We ran G0W0+BSE on SbNO (Cc, monoclinic) and found that its ground-state direct-exciton binding energy is 0.713 eV, its first bright exciton energy E<sub>X</sub> is 2.725 eV and its refractive index at 589 nm including excitonic effects is 2.185.
When TlKSeS (Ima2, orthorhombic) (uniaxial strain ε = +2.25% along [010]) is calculated with GGA-PBEsol, the volume per atom is 27.4 Å^3/atom.
When Na2Li2BaP2 (R-3m) is calculated with r2SCAN+D3(BJ)-ATM, the softest optical mode frequency at q = 0 (negative if unstable) is 84.45 cm⁻¹, the mean clamped-ion dielectric constant is 6.694 and the orientationally averaged refractive index in the long-wavelength limit is 2.587.
When Al<sub>2</sub>Rh<sub>3</sub>Fe (P4/mmm, tetragonal) (uniaxial strain ε = +3% along [100]) is calculated with GGA-PBEsol (remark: without LO-TO splitting), the maximum zone-center phonon frequency (no LO-TO splitting) is 371 cm⁻¹.
When SnTiZn<sub>2</sub>O<sub>6</sub> (R3, rhombohedral) is calculated with HSE06, the theoretical smallest direct gap is 4.604 eV.
We ran GGA-PBEsol on Al<sub>7</sub>P<sub>4</sub>SbAs<sub>2</sub> (P1, triclinic) and found that its static k value is 11.4.
When MoLa<sub>6</sub>Se<sub>12</sub> (R-3, rhombohedral) is calculated with M06-SX, the theoretical smallest direct gap is 0.925 eV.
When Al<sub>3</sub>In<sub>2</sub>P<sub>5</sub> (I-4m2, tetragonal) is calculated with LDA (remark: without LO-TO splitting), the maximum zone-center phonon frequency (no LO-TO splitting) is 450 cm⁻¹.
When PtGe<sub>4</sub>S<sub>2</sub>Se<sub>3</sub> (R3m, rhombohedral) is calculated with HSEsol, the theoretical energy gap is 0.00 eV.
When Mn<sub>4</sub>HgS<sub>2</sub>Te<sub>3</sub> (R3m, rhombohedral) (lattice fixed to that of HgZn<sub>4</sub>S<sub>2</sub>Te<sub>3</sub>) is calculated with HSE06, the magnetic moment per atom is 2.00 μ_B/atom.
When Ti2Rh2Co3Ni (Fmmm) is calculated with PBEsol+DMFT, the theoretical energy gap is 0.00 eV.
When HgNa<sub>2</sub>SiTe<sub>4</sub> (I-42m, tetragonal) is calculated with r²SCAN, the volume per atom is 35.6 Å^3/atom.